Formula & Space group & Functional & net spin moment [μB per atom] \\
\hline
CrMg6LiO8 & P4/mmm & r²SCAN & 0.19 \\
Bi2RuCoO6 & P4/mmm & PBE & 0.32 \\